DFT results

At the r²SCAN level, a C dangling bond (backed by three Si, a C adatom over a second-layer C) with added H near the interface of nitrided SiO2 on the polar faces of 4H-SiC (0.4 Å from interface 1 on the nitrided amorphous SiO2 side, Si face (0001) of 4H-SiC) (remark: one site in one model; a lower structure may be missing; the same calculation in HSE06 missed its lab check) shows a defect passivation energy (products minus reactants) for a molecular H2 reservoir, with EF midway between the VBM and CBM of 4H-SiC of -1.47 eV.